When a Pd dopant on a Co site in intermetallic Fe₇Co₂PtNi₄ (space group P2/m) (1 of 4 replaced) is calculated with GGA-PBEsol, the substitutional energy is -0.08 eV.

When Ga substituting for Si (next to 3 Ge and 1 Si) in Ge3Si (space group C2) (1 in 6) is calculated with r²SCAN, the substitutional energy is 0.41 eV.

When a Eu dopant on a Sr site in SrPd₆Sb₄ (strontium palladium antimonide) (space group P-6m2) (1 of 6 replaced) is calculated with GGA-PBEsol, the substitutional energy is -0.29 eV.

We ran r²SCAN on a Zn dopant on a Cu site in AgCu₂I₄ (silver copper iodide) (space group P-42m) (1 of 8 replaced) and found that its substitutional energy is -1.38 eV.

When As substituting for O in MgLa2GeO6 (space group R-3) (1 in 18) is calculated with GGA-PBEsol, the substitutional energy is 7.51 eV.

We ran PET-OMat-S (machine-learned potential) on a Bi dopant on a Se site in Zn₃S₂Se (space group P-4m2) (1 of 8 replaced) and found that its substitutional energy is 2.93 eV.

When a C dopant on a P site in Y₈As₄P₃S (space group R-3m) (1 of 6 replaced) is calculated with r²SCAN, the substitutional energy is 3.43 eV.

When a Sb dopant on a Te site in YAsTe (space group Pnma) (1 of 8 replaced) is calculated with r²SCAN (remark: doubtful), the substitutional energy is 1.63 eV.